- freestanding HfO₂ membrane with (111) faces and 5 cation layers, derived from the polar oIII polymorph (Pca2_1), polar axis [001], 1 added O (peroxo) per side per 45 Å² cell: LDA on r2SCAN+rVV10 geometries (remark: not checked against measurements) energy of the crystal that it was cut from relative to the bulk monoclinic (P21/c) phase 48.6 meV per cation, vacuum level at the polarization's positive face minus that at its negative face -2.29 eV
- freestanding Hf₀.₅Zr₀.₅O₂ membrane with (001) faces and 4 cation layers, derived from the polar oIII polymorph (Pca2_1), c-axis polarization, plane-by-plane Hf/Zr alternation, 1×2 surface supercell, 1 extra O²⁻ on the positive surface and as many missing from the negative surface per 53 Å²: one-shot HSE06 on r2SCAN+rVV10 orbitals and geometries (remark: not checked against measurements) energy of the crystal that it was cut from relative to the bulk monoclinic (P21/c) phase 66.7 meV per cation
- freestanding ZrO₂ membrane with (001) faces and 6 cation layers, derived from the polar oIII polymorph (Pca2_1), polar axis ∥ c, H₂O coverage of 1 per 27 Å² cell on each face, face signs from as-cut P: one-shot HSE06 on r2SCAN+rVV10 orbitals and geometries (remark: not checked against measurements) energy of the crystal that it was cut from relative to the bulk monoclinic (P21/c) phase 62.4 meV per cation